Computed values

Zn₂Sr₆N [P2₁/c, monoclinic], (001) slab, terminated by 2 Sr over N and, on the other side, terminated by Sr over 2 Zn | r2SCAN meta-GGA | surface energy averaged over both terminations 0.51 J/m^2 | average isotropic surface stress (positive = tensile) 0.3 N/m
AgZr₅Sb₃ [P6₃/mcm, hexagonal], (10-11) slab, terminated by Ag over Zr and, on the other side, terminated by Zr over Sb | r2SCAN meta-GGA | surface energy averaged over both terminations 1.42 J/m^2 | average isotropic surface stress (positive = tensile) 2.3 N/m
RhLaAsN [P4/nmm, tetragonal], (001) slab, terminated by As over 2 Rh and, on the other side, terminated by La over N | r2SCAN meta-GGA | surface energy averaged over both terminations 0.84 J/m^2 | average isotropic surface stress (positive = tensile) 1.6 N/m
Sn₄CuPtLa₂ [Amm2, orthorhombic], (001) slab, terminated by a half-occupied layer of Sn over La and, on the other side, terminated by a half-occupied layer of Sn over Sn and La | r2SCAN meta-GGA | surface energy averaged over both terminations 1.12 J/m^2 | average isotropic surface stress (positive = tensile) 0.7 N/m
Cr3Si-type Mo₃Si, (100) slab, terminated by Mo₂Si over Mo and, on the other side, terminated by Mo over Mo₂Si | r2SCAN meta-GGA | surface energy averaged over both terminations 2.82 J/m^2 | average isotropic surface stress (positive = tensile) 2.6 N/m
Mo₃V₃Sb₂ [R32, rhombohedral], (11-20) slab, terminated by 2 Sb over 2 V and, on the other side, terminated by 2 Mo over VMo | r2SCAN meta-GGA | surface energy averaged over both terminations 2.21 J/m^2 | average isotropic surface stress (positive = tensile) 4.1 N/m
Ga₂CuPtSr [P4/nmm, tetragonal], (001) slab, terminated by a half-occupied layer of Sr over Pt and, on the other side, terminated by a half-occupied layer of Sr over Ga | r2SCAN meta-GGA | surface energy averaged over both terminations 1.13 J/m^2 | average isotropic surface stress (positive = tensile) 0.7 N/m
FeNbGe [Amm2, orthorhombic], (010) slab, terminated by a half-occupied layer of Fe over Ge and, on the other side, terminated by a half-occupied layer of Fe over FeNbGe | r2SCAN meta-GGA | surface energy averaged over both terminations 2.24 J/m^2 | average isotropic surface stress (positive = tensile) 1.7 N/m
Ti₂CuS₄ [R-3m, rhombohedral], (10-11) slab, terminated by 2 S over Ti and, on the other side, terminated by Cu over 2 S | r2SCAN meta-GGA | surface energy averaged over both terminations 0.76 J/m^2 | average isotropic surface stress (positive = tensile) 0.0 N/m
Al₅Cu₂Ca [Immm, orthorhombic], (011) slab, terminated by Ca over Al and, on the other side, terminated by Al over Cu | r2SCAN meta-GGA | surface energy averaged over both terminations 1.35 J/m^2 | average isotropic surface stress (positive = tensile) 1.1 N/m
HfSc₂Ba₃O₉ [P-3m1, trigonal], (0001) slab, terminated by BaO₃ over Hf and, on the other side, terminated by Sc over BaO₃ | r2SCAN meta-GGA | surface energy averaged over both terminations 1.38 J/m^2 | average isotropic surface stress (positive = tensile) -0.8 N/m
Heusler AlPd₂Sc [Fm-3m, cubic], (100) slab, terminated by 2 Pd over ScAl and, on the other side, terminated by ScAl over 2 Pd | r2SCAN meta-GGA | surface energy averaged over both terminations 1.74 J/m^2 | average isotropic surface stress (positive = tensile) 2.5 N/m